Simulation summary

Q: What does PET-OMat-S (machine-learned potential) give for monoclinic Pt3Si?
A: The mean atomic volume is 15 A^3/atom.

Task: estimate the PET-MAD-S 1.6 (machine-learned potential) result for Pb5SnS5Se (Pm, monoclinic) (uniaxial strain ε = +1% along [100]).
Answer: mean atomic volume 27 A^3/atom

Q: What does r²SCAN give for Sr2Ca2AsBiO (I4mm) (-3% biaxial strain in the (110) plane)?
A: The mean atomic volume is 26 A^3/atom.

Task: estimate the MACE-MPA-0 (machine-learned potential) result for TiIrCoPt (F-43m).
Answer: mean atomic volume 14 A^3/atom

Q: What does r²SCAN give for Au3Ag4 (Immm, orthorhombic) (uniaxial strain ε = +1.5% along [100])?
A: The mean atomic volume is 17 A^3/atom.

Task: estimate the PET-OMat-S (machine-learned potential) result for Mn2TiS4 (Cm) (+0.8% biaxial strain in the (001) plane).
Answer: mean atomic volume 16 A^3/atom

Q: What does PET-OMAD-S (machine-learned potential) give for Zn4Si3GeO12 (P-1, triclinic)?
A: The mean atomic volume is 9 A^3/atom.

Q: What does SevenNet-0 (machine-learned potential) give for V6Zn2N (P4/mmm, tetragonal)?
A: The mean atomic volume is 13 A^3/atom.

Q: What does PET-MAD-S 1.6 (machine-learned potential) give for PbCd4Se5 (Imm2, orthorhombic)?
A: The mean atomic volume is 31 A^3/atom.

Q: What does MS-PBEl give for HfNb2Cu (P4/mmm, tetragonal)?
A: The mean atomic volume is 17 A^3/atom.

Task: estimate the r²SCAN result for chalcopyrite CdSnAs2 (I-42d) (+2% uniaxial strain along [100]).
Answer: mean atomic volume 29 A^3/atom

Q: What does rev-vdW-DF2 give for ethanedinitrile (Pbca, orthorhombic) ((001)-plane biaxial strain: -2%)?
A: The mean atomic volume is 16 A^3/atom.